a-InGaZnO (In:Ga:Zn = 1:4:1), O atom (bonded to 1 In and 2 Ga; 2.75 Å from the defect) at an O vacancy holding one H (charge -1; as H on metal; the missing O was bonded to 1 In, 1 Ga and 1 Zn; nearest metals Ga at 1.7 Å, In at 2.0 Å, Zn at 2.2 Å, Ga at 3.2 Å and Ga at 3.7 Å) by LAK on r²SCAN geometries (remark: such values missed their lab check; a learned potential made the glass; metals trap two of the electrons, and in HSE06 such forms are almost never as stable as charge +1) → C_Q (e²qQ/h) of ¹⁷O 5.54 MHz
amorphous In-Ga oxide (In:Ga = 1:1), O atom (bonded to 2 In and 1 Ga; 3.99 Å from the defect) at interstitial H (charge +1; as a hydroxyl; nearest metals Ga at 2.4 Å, In at 2.6 Å, In at 2.6 Å, In at 2.7 Å and In at 2.9 Å) by HSE06 on r²SCAN geometries (remark: such values missed their lab check; a learned potential made the glass) → C_Q (e²qQ/h) of ¹⁷O 5.69 MHz
In-Ga-O in the amorphous phase (In:Ga at. ratio 1:5), O atom (bonded to 1 In and 2 Ga; 2.17 Å from the defect) at an O vacancy holding two H (charge +2; as one H on metal and a hydroxyl; the missing O was bonded to 1 In and 2 Ga; nearest metals Ga at 1.8 Å, Ga at 1.9 Å, In at 2.5 Å, Ga at 3.2 Å and Ga at 3.6 Å) by r²SCAN (remark: such values missed their lab check; a learned potential made the glass) → C_Q (e²qQ/h) of ¹⁷O 6.55 MHz, quadrupole asymmetry parameter η 0.29
Ga-Zn-O in the amorphous phase (Ga:Zn at. ratio 5:1), O atom (bonded to 3 Ga at 1.90 to 1.91 Å), no defects, quench #3 by r²SCAN with semicore states (remark: such values missed their lab check; a learned potential made the glass) → C_Q (e²qQ/h) of ¹⁷O 5.31 MHz
In-Ga-O in the amorphous phase (In:Ga at. ratio 1:2), O atom (bonded to 2 In and 2 Ga at 1.88 to 2.36 Å), no defects, quench #6 by LAK on r²SCAN geometries (remark: such values missed their lab check; a learned potential made the glass) → C_Q (e²qQ/h) of ¹⁷O -2.42 MHz
amorphous Ga-Zn oxide (Ga:Zn = 2:1), O atom (of a hydroxyl; neighbours Ga at 1.90 Å (which has 4 O), Zn at 2.11 Å (5 O), Zn at 2.14 Å (5 O); H at 1.000 Å; 1.0 Å from the defect) at interstitial H (charge +1; as a hydroxyl; nearest metals Ga at 2.3 Å, Zn at 2.4 Å, Ga at 2.5 Å, Ga at 2.5 Å and Zn at 2.6 Å) by r²SCAN (remark: such values missed their lab check; a learned potential made the glass; the sign means little, as η is near 1) → C_Q (e²qQ/h) of ¹⁷O 4.49 MHz, quadrupole asymmetry parameter η 0.88
glassy Ga2O3, O atom (bonded to 3 Ga; 2.93 Å from the defect) at an O vacancy with one H 3.0 Å away (charge -1; as H on metal; the missing O was bonded to 3 Ga; the metals nearest to the vacant site are Ga at 1.0 Å, Ga at 1.8 Å, Ga at 2.5 Å, Ga at 3.0 Å and Ga at 3.2 Å) by HSE06 on r²SCAN geometries (remark: such values missed their lab check; a learned potential made the glass; metals trap two of the electrons; includes a lasting rearrangement of the glass) → C_Q (e²qQ/h) of ¹⁷O 4.37 MHz
In-Zn-O in the amorphous phase (In:Zn at. ratio 1:2), O atom (bonded to 2 In and 2 Zn at 1.91 to 2.19 Å), no defects, quench #3 by r²SCAN with semicore states (remark: such values missed their lab check; a learned potential made the glass) → C_Q (e²qQ/h) of ¹⁷O 2.51 MHz
amorphous In-Ga-Zn oxide (In:Ga:Zn = 3:2:1), O atom (bonded to 2 In and 1 Zn at 1.92 to 2.11 Å), defect-free, quenched sample 3 by LAK on r²SCAN geometries (remark: such values missed their lab check; a learned potential made the glass) → C_Q (e²qQ/h) of ¹⁷O 3.30 MHz
amorphous Ga-Zn oxide (Ga:Zn = 1:1), O atom (bonded to 1 Ga and 2 Zn; 3.92 Å from the defect) at interstitial H (charge -1; as a hydroxyl; nearest metals Zn at 2.4 Å, Ga at 2.5 Å, Ga at 2.6 Å, Zn at 2.6 Å and Ga at 2.9 Å) by r²SCAN (remark: such values missed their lab check; a learned potential made the glass; metals trap two of the electrons) → C_Q (e²qQ/h) of ¹⁷O 5.14 MHz, quadrupole asymmetry parameter η 0.52
In-Zn-O in the amorphous phase (In:Zn at. ratio 1:5), O atom (bonded to 2 In and 2 Zn; 3.34 Å from the defect) at interstitial H (charge +1; as a hydroxyl; nearest metals Zn at 2.2 Å, Zn at 2.4 Å, Zn at 2.5 Å, Zn at 2.6 Å and Zn at 3.0 Å) by LAK on r²SCAN geometries (remark: such values missed their lab check; a learned potential made the glass; includes a lasting rearrangement of the glass) → C_Q (e²qQ/h) of ¹⁷O -2.31 MHz
a-InGaZnO (In:Ga:Zn = 2:1:3), O atom (bonded to 1 In and 2 Zn; 3.71 Å from the defect) at interstitial H (charge -1; as a hydroxyl; nearest metals Zn at 2.4 Å, Ga at 2.4 Å, Zn at 2.4 Å, Zn at 2.7 Å and Ga at 3.1 Å) by HSE06 on r²SCAN geometries (remark: such values missed their lab check; a learned potential made the glass; it may ionize in a larger cell; metals trap two of the electrons, and in HSE06 such forms are almost never as stable as charge +1) → C_Q (e²qQ/h) of ¹⁷O 5.45 MHz
In-Ga-O in the amorphous phase (In:Ga at. ratio 2:1), O atom (bonded to 2 In and 1 Ga at 1.83 to 2.22 Å), no defects, quench #3 by LAK on r²SCAN geometries (remark: such values missed their lab check; a learned potential made the glass) → C_Q (e²qQ/h) of ¹⁷O 4.84 MHz
In-Ga-O in the amorphous phase (In:Ga at. ratio 3:1), O atom (bonded to 4 In at 2.11 to 2.28 Å), no defects, quench #6 by LAK on r²SCAN geometries (remark: such values missed their lab check; a learned potential made the glass) → C_Q (e²qQ/h) of ¹⁷O -1.14 MHz
a-InGaZnO (In:Ga:Zn = 1:2:1), O atom (bonded to 1 In, 1 Ga and 1 Zn; 3.10 Å from the defect) at an O vacancy holding one H (charge +1; as H on metal; the missing O was bonded to 2 In, 1 Ga and 1 Zn; nearest metals Zn at 2.0 Å, In at 2.2 Å, In at 2.3 Å, Ga at 2.5 Å and In at 3.3 Å) by LAK on r²SCAN geometries (remark: such values missed their lab check; a learned potential made the glass) → C_Q (e²qQ/h) of ¹⁷O 2.49 MHz
amorphous In-Ga-Zn oxide (In:Ga:Zn = 5:1:6), O atom (bonded to 2 In and 2 Zn; 3.47 Å from the defect) at an O vacancy holding two H (charge 0; as one H on metal and a hydroxyl; the missing O was bonded to 2 In and 1 Ga; nearest metals Ga at 1.9 Å, In at 2.3 Å, In at 2.5 Å, Zn at 3.2 Å and Zn at 3.8 Å) by HSE06 on r²SCAN geometries (remark: such values missed their lab check; a learned potential made the glass; it may ionize in a larger cell) → C_Q (e²qQ/h) of ¹⁷O 1.62 MHz